Simulation summary

Formula	System	Theory	Remark	Result
bare TiN(100)	tricarbonyl(2,3-dimethylbutadiene)ruthenium adsorbed on a full inhibitor layer of trimethoxy(propyl)silane (bound by Si(nPr)(OMe)3 → SiC5H13O2* + CH3O*; 1.7 per nm²), 1.78 nm² cell, gas at 10 Pa	transition-state theory on rev-vdW-DF2//r2SCAN+rVV10	not checked against measurements; its electronic state is in doubt; with estimated vibrations	log10 of the equilibrium fractional coverage of the molecular (non-dissociated) precursor state at 250 °C, ignoring its reactions -10.7
clean Al(111)	Mo atom (bonded to 2 O and 2 Cl, and to 2 Al of the surface) of intact adsorbed MoO2Cl2, adsorbate coverage of 0.91 per nm²	r2SCAN ΔSCF on r2SCAN+rVV10 geometries	not checked against measurements; partly dissociated, with a bond stretched by over 18%; at best metastable, as a reacted form is lower; less sure for a transition metal in a compound	ΔBE(Mo 3d5/2) vs. Mo bonded to 2 O and 2 Cl in MoO₂Cl₂(g) after adding Φ of the adsorbate-free surface -6.98 eV; initial-state contribution to the Mo 3d5/2 core-level shift relative to Mo bonded to 2 O and 2 Cl in gas-phase MoO₂Cl₂, after adding the work function of the adsorbate-free surface -2.86 eV; final-state (screening) part of the Mo 3d5/2 shift (relative to Mo bonded to 2 O and 2 Cl in gaseous MoO2Cl2, after adding the adsorbate-free surface's work function) -4.12 eV
an adatom of I on free-standing monolayer 2H-WSe2	-	dielectric-dependent range-separated hybrid r2SCAN	-	upper end of the range of stable charges 0.00 e; most negative thermodynamically stable charge -1 e
an N dangling bond (backed by two Ga and one Al) near the interface of Si3N4 on the polar faces of Al0.25Ga0.75N	1.0 Å into the Al0.25Ga0.75N from interface 2, the N face, (000-1), of Al0.25Ga0.75N against Si3N4	TASK	one site in one model; shallow levels aren't counted; the defect moves or rebonds away from this site	preferred charge state in the p-type limit (Fermi level at the Al₀.₂₅Ga₀.₇₅N VBM) 1 e; equilibrium charge state with EF at the conduction band edge of Al₀.₂₅Ga₀.₇₅N -1 e
dimerized Si(100) (2×1) with a monolayer of H, one on each dimer atom	In atom (in C2H6In; bonded to 2 C, and to Si of the surface) of the adsorbed product of the step Si-H* + InMe3 → Si-InMe2* + CH4, adsorbate coverage of 0.85 per nm²	PBEsol ΔSCF on r2SCAN+rVV10 geometries	not checked against measurements; the product may have lower forms	In 3d5/2 binding energy shift relative to In bonded to 3 C in gas-phase trimethylindium -1.28 eV
bare Ir(111)	reacted BH3 (split into BH (on Ir) and 2 × H (on Ir)), coverage 0.98 per nm²	r2SCAN on r2SCAN+rVV10 geometries	other products may be lower	Φ_(surface+adsorbate) 5.43 eV
bare C54-TiSi2(001)	reacted SiMe3Cl (split into C3H9Si (on Si and Ti) and Cl (on Ti)), coverage 0.64 per nm²	r2SCAN on r2SCAN+rVV10 geometries	the thin slab distorts; the surface is metastable, as it has a lower form; other products may be lower	Φ_(surface+adsorbate) 3.77 eV
theta-Al₂O₃	vacant Al site, charge +1, spin 1, on the Al site with 4 O at a mean 1.77 Å, about C1 symmetry, nucleus: O with 1 O at 1.32 Å and 1 Al at 2.07 Å, 6.5 Å from the atom with the most spin	HSE06	the state is in doubt	p contribution to the site's PAW-sphere spin magnetisation 0.491 electrons